At the transition-state theory on HSE06-D3(BJ)//r²SCAN+rVV10 level, the etch step (*NH)Si(CH3)3 + HF(g) → *NH2 + SiF(CH3)3(g) (HF breaking the last Si-N back bond) on α-cristobalite SiO2(101) with 4.9 single silanols per nm² (1.63 nm² cell) (remark: r2SCAN+rVV10 missed its lab check on barriers; a higher saddle may lie on the way; the saddle covers only a later part of the step) shows a decadic logarithm of the barrier-crossing frequency per vacant site in s⁻¹ from the gas at 1 Torr and 250 °C of 1.7, a decadic logarithm of the barrier-crossing frequency per vacant site in s⁻¹ from the gas at 1 Torr and 600 °C of 1.6, a base-10 logarithm of the first-order rate constant in s⁻¹ for reaction of the adsorbed reactant at 25 °C of 0.8, a base-10 logarithm of the first-order rate constant in s⁻¹ for reaction of the adsorbed reactant at 250 °C of 5.9 and a base-10 logarithm of the first-order rate constant in s⁻¹ for reaction of the adsorbed reactant at 600 °C of 8.6. At the transition-state theory on HSE06-D3(BJ)//r²SCAN+rVV10 level, the reaction H2(g) + CH3* → H* + CH4(g) (exchange with a surface group; the molecule's H atom bonds to the surface group's C atom, and the rest of the molecule stays on the surface) at a surface Al atom on otherwise clean AlAs(110) (a neighbouring As bears H, 1.36 nm² cell) (remark: not checked against measurements) shows a log10 of the number of barrier crossings per second per free site from the gas at 1 Torr, 400 °C of -4.5, a log10 of the number of barrier crossings per second per free site from the gas at 1 Torr, 550 °C of -3.1 and a log10 of the number of barrier crossings per second per free site from the gas at 1 Torr, 700 °C of -2.1. At the transition-state theory on r²SCAN+rVV10 level, the reaction O-Ta(NtBu)(NEt2)2* + H2O → O-Ta(NtBu)(NEt2)(OH)* + HNEt2 (co-reactant's ligand exchange; following O-H* + Ta(NtBu)(NEt2)3 → O-Ta(NtBu)(NEt2)2* + HNEt2; the grafted Ta is bonded to one O and two OH of the surface) on hydroxylated α-phase Al₂O₃(0001) at 15.3 bridging OH per nm² (1.37 nm² surface cell) (remark: this method missed its lab check on barriers; a higher saddle may lie on the way; a lower path may exist) shows a log10 of the number of barrier crossings per second per free site from the gas at 1 Torr and 100 °C of -5.5, a log10 of the number of barrier crossings per second per free site from the gas at 1 Torr and 200 °C of -4.0, a log10 of the number of barrier crossings per second per free site from the gas at 1 Torr and 300 °C of -2.9, a log10 of the number of barrier crossings per second per free site from the gas at 1 Torr and 400 °C of -2.2, a log10 of the first-order rate constant in s⁻¹ for barrier crossing from the adsorbed state at 100 °C of -4.8 and a log10 of the first-order rate constant in s⁻¹ for barrier crossing from the adsorbed state at 200 °C of -1.1. At the transition-state theory on RPBE//r²SCAN+rVV10 level, the etch step *Y + *OH + HBr(g) → *Y-Br + H2O(g) (HBr turning OH into H2O; once the site has reacted with 1 HBr) on adsorbate-free bixbyite Y₂O₃(111) (1.94 nm² supercell) (remark: not checked against measurements) shows a decadic logarithm of the barrier-crossing frequency per vacant site in s⁻¹ from the gas at 1 Torr and 25 °C of -8.2, a decadic logarithm of the barrier-crossing frequency per vacant site in s⁻¹ from the gas at 1 Torr and 250 °C of -3.6 and a decadic logarithm of the barrier-crossing frequency per vacant site in s⁻¹ from the gas at 1 Torr and 600 °C of -1.0. According to transition-state theory on r²SCAN+rVV10, the etch step (*O)SiF3 + HF(g) → *OH + SiF4(g) (HF breaking the last Si-O back bond, with a neighbouring group of the surface as the proton's relay; once the site has reacted with 2 HF; the site also has a dative bond to *NH2) on a-Si₂N₂O slab carrying 1.7 NH₂, 3.4 OH and 3.4 NH per nm² of surface (Si centre, initial d(Si–F) = 1.64, 1.64, 1.67 Å, d(Si–N) = 1.74 Å, d(Si–O) = 1.77 Å, breaking the bond initially 1.77 Å long, 1.18 nm² cell) (remark: this method missed its lab check on barriers; a higher saddle may lie on the way; its edge-sharing tetrahedra may be unusually reactive; one patch of a glass that a learned potential made; one site of one small amorphous model; other bonds change too; the reference surface relaxed to a lower form; the surface is metastable, as it has a lower form) has a decadic logarithm of the barrier-crossing frequency per vacant site in s⁻¹ from the gas at 1 Torr and 250 °C of -2.9, a decadic logarithm of the barrier-crossing frequency per vacant site in s⁻¹ from the gas at 1 Torr and 600 °C of -0.8, a base-10 logarithm of the first-order rate constant in s⁻¹ for reaction of the adsorbed reactant at 25 °C of -10.6, a base-10 logarithm of the first-order rate constant in s⁻¹ for reaction of the adsorbed reactant at 250 °C of -0.8 and a base-10 logarithm of the first-order rate constant in s⁻¹ for reaction of the adsorbed reactant at 600 °C of 4.4. At the transition-state theory on r²SCAN+rVV10 level, the etch step (*Ge)(*GeH)2Ge• + COF2(g) → (*Ge)(*GeH)2GeF + COF(g) (the dangling bond taking F from COF2) on Ge(110) with a monolayer of H (one on each outermost Ge atom) (1.36 nm² supercell) (remark: this method missed its lab check on barriers; semilocal DFT tends to lower or remove radicals' barriers) shows a decadic logarithm of the barrier-crossing frequency per vacant site in s⁻¹ from the gas at 1 Torr and 25 °C of -14.7, a decadic logarithm of the barrier-crossing frequency per vacant site in s⁻¹ from the gas at 1 Torr and 250 °C of -7.1, a decadic logarithm of the barrier-crossing frequency per vacant site in s⁻¹ from the gas at 1 Torr and 600 °C of -2.8, a base-10 logarithm of the first-order rate constant in s⁻¹ for reaction of the adsorbed reactant at 25 °C of -6.9 and a base-10 logarithm of the first-order rate constant in s⁻¹ for reaction of the adsorbed reactant at 250 °C of 1.6. According to transition-state theory on HSE06-D3(BJ)//r²SCAN+rVV10, the etch step (*Si)SiF3 + Cl(g) → *Si• + SiClF3(g) (Cl• breaking the last Si-Si back bond; once the site has reacted with 2 F2) on Si(110) covered by 1 ML F (one per top Si atom) (surface unit cell of 1.25 nm²) (remark: this method missed its lab check on barriers; a barrierless path may exist; semilocal DFT tends to lower or remove radicals' barriers; without the halogen atom's spin-orbit coupling) has a common logarithm of the reaction frequency per free site in s⁻¹ at 25 °C, gas supplied at 1 Torr of -2.1, a common logarithm of the reaction frequency per free site in s⁻¹ at 250 °C, gas supplied at 1 Torr of 0.7 and a common logarithm of the reaction frequency per free site in s⁻¹ at 600 °C, gas supplied at 1 Torr of 2.3. According to transition-state theory on rev-vdW-DF2//r²SCAN+rVV10, the etch step (*Ge)(*Si)(*SiH)GeH + H2O(g) → (*Ge)(*Si)GeH(OH) + *SiH2 (H2O breaking the Ge-Si dimer bond) on H-terminated Si₀.₅Ge₀.₅(100)-(2×1) with one H per dimer atom (reacting Ge (pre-reaction bonds Ge–H 1.54, Ge–Si 2.40/2.46, Ge–Ge 2.44 Å), 2.46 Å bond broken, 1.22 nm² slab cell) (remark: r2SCAN+rVV10 missed its lab check on barriers; one random arrangement of the alloy) has a decadic logarithm of the barrier-crossing frequency per vacant site in s⁻¹ from the gas at 1 Torr and 25 °C of -16.8, a decadic logarithm of the barrier-crossing frequency per vacant site in s⁻¹ from the gas at 1 Torr and 250 °C of -8.3, a decadic logarithm of the barrier-crossing frequency per vacant site in s⁻¹ from the gas at 1 Torr and 600 °C of -3.6, a base-10 logarithm of the first-order rate constant in s⁻¹ for reaction of the adsorbed reactant at 25 °C of -10.5 and a base-10 logarithm of the first-order rate constant in s⁻¹ for reaction of the adsorbed reactant at 250 °C of -0.9. At the transition-state theory on HSE06-D3(BJ)//r²SCAN+rVV10 level, the reaction In(CH3)3(g) → In(CH3)2* + CH3* (dissociative adsorption) at the two atoms of one dimer (bare As and bare As) on bare c(4×4)β-reconstructed GaAs(001) surface (middle dimer of the dimer group, 1.28 nm² slab cell) (remark: r2SCAN+rVV10 missed its lab check on barriers) shows a log10 of the number of barrier crossings per second per free site from the gas at 1 Torr, 400 °C of -3.6, a log10 of the number of barrier crossings per second per free site from the gas at 1 Torr, 550 °C of -3.0, a log10 of the number of barrier crossings per second per free site from the gas at 1 Torr, 700 °C of -2.5, a log₁₀ of the first-order rate constant for reaction from the adsorbed state, in s⁻¹, at 400 °C of 3.0, a log₁₀ of the first-order rate constant for reaction from the adsorbed state, in s⁻¹, at 550 °C of 4.6 and a log₁₀ of the first-order rate constant for reaction from the adsorbed state, in s⁻¹, at 700 °C of 5.7. According to transition-state theory on r²SCAN+rVV10, the etch step *GaF + *NH + HF(g) → *GaF-F + *NH-H (HF splitting its H-F bond over GaF and NH) on GaN(10-10), with one F on each top Ga and one H on each top N (0.99 nm² cell) (remark: not checked against measurements) has a decadic logarithm of the barrier-crossing frequency per vacant site in s⁻¹ from the gas at 1 Torr and 25 °C of -15.0, a decadic logarithm of the barrier-crossing frequency per vacant site in s⁻¹ from the gas at 1 Torr and 250 °C of -7.6, a decadic logarithm of the barrier-crossing frequency per vacant site in s⁻¹ from the gas at 1 Torr and 600 °C of -3.6, a base-10 logarithm of the first-order rate constant in s⁻¹ for reaction of the adsorbed reactant at 25 °C of -14.8, a base-10 logarithm of the first-order rate constant in s⁻¹ for reaction of the adsorbed reactant at 250 °C of -3.2 and a base-10 logarithm of the first-order rate constant in s⁻¹ for reaction of the adsorbed reactant at 600 °C of 2.9. At the transition-state theory on HSE06-D3(BJ)//r²SCAN+rVV10 level, the reaction O-Ti(NMe2)3* + H2O → O-Ti(NMe2)2(OH)* + HNMe2 (co-reactant's ligand exchange; following O-H* + Ti(NMe2)4 → O-Ti(NMe2)3* + HNMe2; the grafted Ti is bonded to two O of the surface) on hydroxylated m-ZrO₂(1̄11) with 4.5 bridging OH per nm² (1.33 nm² surface cell) (remark: r2SCAN+rVV10 missed its lab check on barriers; a higher saddle may lie on the way; a lower path may exist; the barrier may be largely the molecule's release from another site) shows a log10 of the number of barrier crossings per second per free site from the gas at 1 Torr and 300 °C of -1.5, a log10 of the number of barrier crossings per second per free site from the gas at 1 Torr and 400 °C of -1.0, a log10 of the first-order rate constant in s⁻¹ for barrier crossing from the adsorbed state at 100 °C of -6.2, a log10 of the first-order rate constant in s⁻¹ for barrier crossing from the adsorbed state at 200 °C of -2.2, a log10 of the first-order rate constant in s⁻¹ for barrier crossing from the adsorbed state at 300 °C of 0.3 and a log10 of the first-order rate constant in s⁻¹ for barrier crossing from the adsorbed state at 400 °C of 2.1. According to transition-state theory on RPBE//r²SCAN+rVV10, the etch step SF6(g) → 2 F (each on 2 Hf) + SF4 (on 1 O), with the surface's O-Hf formed, and Hf-O parted (SF6 breaking its S-F bond) on clean monoclinic HfO₂(001) surface (surface unit cell of 1.06 nm²) (remark: not checked against measurements; the surface is metastable, as it has a lower form) has a common logarithm of the reaction frequency per free site in s⁻¹ at 25 °C, gas supplied at 1 Torr of -18.1, a common logarithm of the reaction frequency per free site in s⁻¹ at 250 °C, gas supplied at 1 Torr of -8.8 and a common logarithm of the reaction frequency per free site in s⁻¹ at 600 °C, gas supplied at 1 Torr of -3.6. At the transition-state theory on RPBE//r²SCAN+rVV10 level, the reaction NH3 → NH2* + H* (dissociative adsorption) on clean TiN(100) (surface cell area 1.16 nm²) (remark: r2SCAN+rVV10 missed its lab check on barriers; its electronic state is in doubt) shows a log10 of the number of barrier crossings per second per free site from the gas at 1 Torr, 200 °C of -4.9, a log10 of the number of barrier crossings per second per free site from the gas at 1 Torr, 300 °C of -3.6, a log10 of the number of barrier crossings per second per free site from the gas at 1 Torr, 400 °C of -2.7, a log₁₀ of the first-order rate constant for reaction from the adsorbed state, in s⁻¹, at 100 °C of -0.9, a log₁₀ of the first-order rate constant for reaction from the adsorbed state, in s⁻¹, at 200 °C of 1.8 and a log₁₀ of the first-order rate constant for reaction from the adsorbed state, in s⁻¹, at 300 °C of 3.6. According to transition-state theory on rev-vdW-DF2//r²SCAN+rVV10, the ligand transfer F* + SOCl2 → Cl* + SOFCl, which hands Cl to a top Al atom (originally bonded to 4 F and 2 O) on amorphous AlOF (surface unit cell of 1.39 nm²) (remark: r2SCAN+rVV10 missed its lab check on barriers; a higher saddle may lie on the way; a lower path may exist; one site of one small amorphous model; the barrier may be largely the molecule's release from another site; the starting site has a lower form) has a common logarithm of the reaction frequency per free site in s⁻¹ at 150 °C, gas supplied at 1 Torr of -7.2, a common logarithm of the reaction frequency per free site in s⁻¹ at 250 °C, gas supplied at 1 Torr of -5.8, a common logarithm of the reaction frequency per free site in s⁻¹ at 350 °C, gas supplied at 1 Torr of -4.9, a log10 of the first-order rate constant in s⁻¹ for reaction of the adsorbed reactant at 150 °C of -2.4, a log10 of the first-order rate constant in s⁻¹ for reaction of the adsorbed reactant at 250 °C of 0.4 and a log10 of the first-order rate constant in s⁻¹ for reaction of the adsorbed reactant at 350 °C of 2.4. According to transition-state theory on r²SCAN+rVV10, the etch step (*N)2SiF2 + CH3F(g) → (*N)SiF3 + *N(CH3) (CH3F breaking the Si-N back bond; once the site has reacted with 1 HF; the site also has a dative bond to *NH2) on β-Si3N4(0001) with 6.0 F and 6.0 NH per nm² (1.50 nm² cell) (remark: this method missed its lab check on barriers) has a decadic logarithm of the barrier-crossing frequency per vacant site in s⁻¹ from the gas at 1 Torr and 25 °C of -33.6, a decadic logarithm of the barrier-crossing frequency per vacant site in s⁻¹ from the gas at 1 Torr and 250 °C of -18.7, a decadic logarithm of the barrier-crossing frequency per vacant site in s⁻¹ from the gas at 1 Torr and 600 °C of -10.5, a base-10 logarithm of the first-order rate constant in s⁻¹ for reaction of the adsorbed reactant at 25 °C of -28.7, a base-10 logarithm of the first-order rate constant in s⁻¹ for reaction of the adsorbed reactant at 250 °C of -12.1 and a base-10 logarithm of the first-order rate constant in s⁻¹ for reaction of the adsorbed reactant at 600 °C of -3.2. According to transition-state theory on r²SCAN+rVV10, the reaction N2H4 → NH2* + NH2* (dissociative adsorption) on clean Cu(111) (surface cell area 0.88 nm²) (remark: this method missed its lab check on barriers) has a log10 of the number of barrier crossings per second per free site from the gas at 1 Torr, 200 °C of 3.8, a log10 of the number of barrier crossings per second per free site from the gas at 1 Torr, 300 °C of 3.6, a log10 of the number of barrier crossings per second per free site from the gas at 1 Torr, 400 °C of 3.5, a log₁₀ of the first-order rate constant for reaction from the adsorbed state, in s⁻¹, at 100 °C of 3.3, a log₁₀ of the first-order rate constant for reaction from the adsorbed state, in s⁻¹, at 200 °C of 5.5 and a log₁₀ of the first-order rate constant for reaction from the adsorbed state, in s⁻¹, at 300 °C of 6.9. At the transition-state theory on ωB97M-V//r²SCAN+rVV10 level, the reaction GeH4(g) → GeH3* + H* (dissociative adsorption; GeH3 goes to the In atom and H to the As atom) at two bonded surface atoms (bare In and bare As) on unpassivated clean InAs(110) surface (surface cell area 1.57 nm²) (remark: r2SCAN+rVV10 missed its lab check on barriers) shows a log10 of the number of barrier crossings per second per free site from the gas at 1 Torr, 400 °C of -5.4, a log10 of the number of barrier crossings per second per free site from the gas at 1 Torr, 550 °C of -3.7, a log10 of the number of barrier crossings per second per free site from the gas at 1 Torr, 700 °C of -2.5, a log₁₀ of the first-order rate constant for reaction from the adsorbed state, in s⁻¹, at 400 °C of 1.2, a log₁₀ of the first-order rate constant for reaction from the adsorbed state, in s⁻¹, at 550 °C of 3.3 and a log₁₀ of the first-order rate constant for reaction from the adsorbed state, in s⁻¹, at 700 °C of 4.7. According to transition-state theory on HSE06-D3(BJ)//r²SCAN+rVV10, the etch step Cl2(g) → Cl (held as an anion, near the surface but with no covalent bond to it) + Cl (on 1 Se) (Cl2 breaking its Cl-Cl bond) on monolayer WSe2 (1.51 nm² cell) (remark: not checked against measurements) has a decadic logarithm of the barrier-crossing frequency per vacant site in s⁻¹ from the gas at 1 Torr and 25 °C of -15.5, a decadic logarithm of the barrier-crossing frequency per vacant site in s⁻¹ from the gas at 1 Torr and 250 °C of -7.7, a decadic logarithm of the barrier-crossing frequency per vacant site in s⁻¹ from the gas at 1 Torr and 600 °C of -3.3, a base-10 logarithm of the first-order rate constant in s⁻¹ for reaction of the adsorbed reactant at 25 °C of -11.0, a base-10 logarithm of the first-order rate constant in s⁻¹ for reaction of the adsorbed reactant at 250 °C of -1.0 and a base-10 logarithm of the first-order rate constant in s⁻¹ for reaction of the adsorbed reactant at 600 °C of 4.3. According to transition-state theory on RPBE//r²SCAN+rVV10, the reaction Si3H8(g) + H* → SiH3* + Si2H6(g) (exchange with a surface group; the two bonds swap partners) at a surface Sn atom next to Ge on hydrogen-covered germanium (001) 2×1 surface (surface cell area 2.56 nm²) (remark: not checked against measurements) has a log10 of the number of barrier crossings per second per free site from the gas at 1 Torr, 300 °C of -19.4, a log10 of the number of barrier crossings per second per free site from the gas at 1 Torr, 400 °C of -16.3 and a log10 of the number of barrier crossings per second per free site from the gas at 1 Torr, 500 °C of -14.0. At the transition-state theory on RPBE//r²SCAN+rVV10 level, the reaction O-Sn(iPr)(NMe2)2* + H2O → O-Sn(iPr)(NMe2)(OH)* + HNMe2 (co-reactant's ligand exchange; following O-H* + Sn(iPr)(NMe2)3 → O-Sn(iPr)(NMe2)2* + HNMe2; the grafted Sn is bonded to one O of the surface) on hydroxylated rutile SnO₂(110) with 4.7 terminal OH and 4.7 bridging OH per nm² (surface cell area 1.29 nm²) (remark: r2SCAN+rVV10 missed its lab check on barriers; a lower path may exist; sensitive to the slab's thickness) shows a log10 of the number of barrier crossings per second per free site from the gas at 1 Torr, 100 °C of -2.4, a log10 of the number of barrier crossings per second per free site from the gas at 1 Torr, 200 °C of -1.5, a log10 of the number of barrier crossings per second per free site from the gas at 1 Torr, 300 °C of -0.9, a log10 of the number of barrier crossings per second per free site from the gas at 1 Torr, 400 °C of -0.4, a log₁₀ of the first-order rate constant for reaction from the adsorbed state, in s⁻¹, at 100 °C of 5.4 and a log₁₀ of the first-order rate constant for reaction from the adsorbed state, in s⁻¹, at 200 °C of 6.8.